{"formula": "Y3InO6(21-34) slab", "sg": "#148", "case": "terminated by Y2O2 over O, from the bulk band edges", "xc": "DFT-r2SCAN", "VBM depth below vacuum [eV]": 5.5}
{"formula": "ordered CuIn0.5Al0.5S2(100) slab", "sg": "#121", "case": "terminated by 2 S over Cu2InAl, from the bulk band edges", "xc": "DFT-HSE06", "VBM depth below vacuum [eV]": 5.2}
{"formula": "Nb2RuPtSn2(001) slab", "sg": "#122", "case": "terminated by a half layer of RuPt over Nb2Sn2, from the bulk band edges", "xc": "DFT-HSE06", "VBM depth below vacuum [eV]": 4.8}
{"formula": "NiPdF6(01-12) slab", "sg": "#148", "case": "terminated by a half layer of F over 2 F and NiPd, from the bulk band edges", "xc": "r2SCAN+U", "VBM depth below vacuum [eV]": 9.5}
{"formula": "double perovskite Ba2MgMoO6(111) slab", "case": "terminated by a half layer of Mg over BaO3, from the bulk band edges", "xc": "DFT-HSE06", "VBM depth below vacuum [eV]": 4.8}
{"formula": "Mg4TiN4", "sg": "P-1", "case": "(10-1) surface, ending in Mg over N, Mg, N, Mg and MgN, from the bulk band edges", "xc": "DFT-HSE06", "VBM depth below vacuum [eV]": 4.8}
{"formula": "YP5(10-1) slab", "sg": "#11", "case": "terminated by P over YP2, from the bulk band edges", "xc": "DFT-r2SCAN", "VBM depth below vacuum [eV]": 5.0}
{"formula": "MnTiVSe2S2(001) slab", "sg": "#8", "case": "terminated by Se over V, from the bulk band edges", "xc": "DFT-HSE06", "VBM depth below vacuum [eV]": 6.2}
{"formula": "Cu2CdGeS4(001) slab", "sg": "#121", "case": "terminated by a half layer of Cu over 2 S, from the bulk band edges", "xc": "DFT-HSE06", "VBM depth below vacuum [eV]": 5.5}
{"formula": "Ba2GeO4", "sg": "P21/c", "case": "(011) surface, ending in 2 O over Ba, from the bulk band edges", "xc": "DFT-HSE06", "VBM depth below vacuum [eV]": 6.0}
{"formula": "GaAlO3(10-11) slab", "sg": "#155", "case": "terminated by O over Al, from the bulk band edges", "xc": "DFT-r2SCAN", "VBM depth below vacuum [eV]": 8.4}
{"formula": "K2HgCl4·H2O(001) slab", "sg": "#55", "case": "terminated by K2Cl2 over HgO, from the bulk band edges", "xc": "DFT-HSE06", "VBM depth below vacuum [eV]": 6.7}
{"formula": "Mg2OSe(010) slab", "sg": "#59", "case": "terminated by Mg2OSe over Mg2OSe, from the bulk band edges", "xc": "DFT-r2SCAN", "VBM depth below vacuum [eV]": 4.8}
{"formula": "LaP5(010) slab", "sg": "#11", "case": "terminated by 2 P over P, from the bulk band edges", "xc": "DFT-HSE06", "VBM depth below vacuum [eV]": 5.1}
{"formula": "SrMgCoF6(10-12) slab", "sg": "#163", "case": "terminated by 2 F over 2 F and MgCo, from the bulk band edges", "xc": "r2SCAN+U", "VBM depth below vacuum [eV]": 6.7}
{"formula": "stranskiite (CuZn2(AsO4)2)", "case": "(011) surface, terminated by Zn over O, from the bulk band edges", "xc": "DFT-HSE06", "VBM depth below vacuum [eV]": 8.1}
{"formula": "C20H26CoF8N4O10", "sg": "P-1", "case": "(110) surface, ending in half a plane of H over F (out of OFH), O (out of COH), H (out of H2N), F (out of FH2), COH (out of C2OH), O, CoC2, O, C2O (out of C2OH) and FH2, from the bulk band edges", "xc": "DFT-HSE06", "VBM depth below vacuum [eV]": 6.2}
{"formula": "titanite-type CaAlTaO5(11-2) slab", "case": "terminated by O over O and CaAlO, from the bulk band edges", "xc": "DFT-r2SCAN", "VBM depth below vacuum [eV]": 8.0}
{"formula": "ScAlN2", "sg": "Pmc21", "case": "(110) surface, ending in ScAlN2 over ScAlN2, from the bulk band edges", "xc": "DFT-HSE06", "VBM depth below vacuum [eV]": 5.1}
{"formula": "B1 RbF(110) slab", "case": "terminated by RbF over RbF, from the bulk band edges", "xc": "DFT-r2SCAN", "VBM depth below vacuum [eV]": 6.2}
{"formula": "SrCu2O3(001) slab", "sg": "#65", "case": "terminated by a half layer of Sr over Cu2O3, from the bulk band edges", "xc": "DFT-HSE06", "VBM depth below vacuum [eV]": 2.8}
{"formula": "cubic perovskite SrHfO3(210) slab", "case": "terminated by SrO over HfO2, from the bulk band edges", "xc": "DFT-HSE06", "VBM depth below vacuum [eV]": 5.0}
{"formula": "Ti3Ni4Sb4(001) slab", "sg": "#121", "case": "terminated by TiSb2 over 2 Ni, from the bulk band edges", "xc": "DFT-HSE06", "VBM depth below vacuum [eV]": 5.0}
{"formula": "SrRh2O4(001) slab", "sg": "#59", "case": "terminated by a half layer of Rh over Sr, from the bulk band edges", "xc": "DFT-r2SCAN", "VBM depth below vacuum [eV]": 4.2}
{"formula": "Rb4Fe2S5", "sg": "P-1", "case": "(110) surface, ending in Rb over 2 Rb, from the bulk band edges", "xc": "DFT-HSE06", "VBM depth below vacuum [eV]": 4.2}
{"formula": "SrIn2O4(100) slab", "sg": "#62", "case": "terminated by Sr over O, from the bulk band edges", "xc": "DFT-r2SCAN", "VBM depth below vacuum [eV]": 4.7}
{"formula": "C10H18Cu2N4O10(010) slab", "sg": "#2", "case": "terminated by a half layer of H over O, 2 H, a half layer of H and NO, from the bulk band edges", "xc": "DFT-HSE06", "VBM depth below vacuum [eV]": 6.0}
{"formula": "K2LiAlP2(011) slab", "sg": "#72", "case": "terminated by P over K, from the bulk band edges", "xc": "DFT-HSE06", "VBM depth below vacuum [eV]": 4.2}
{"formula": "Sc3MoO7(110) slab", "sg": "#20", "case": "terminated by O over 2 O and 2 Sc, from the bulk band edges", "xc": "r2SCAN+U", "VBM depth below vacuum [eV]": 5.7}
{"formula": "LaAgO2(10-10) slab", "sg": "#194", "case": "terminated by AgO2 over 2 La, from the bulk band edges", "xc": "DFT-r2SCAN", "VBM depth below vacuum [eV]": 5.5}
{"formula": "RbY(SeO3)Cl2(010) slab", "sg": "#2", "case": "terminated by O over Cl, from the bulk band edges", "xc": "DFT-HSE06", "VBM depth below vacuum [eV]": 7.8}
{"formula": "ordered Sr3.5Ca0.5PtO6(11-20) slab", "sg": "#155", "case": "terminated by 2 Sr over 2 O, from the bulk band edges", "xc": "DFT-r2SCAN", "VBM depth below vacuum [eV]": 3.4}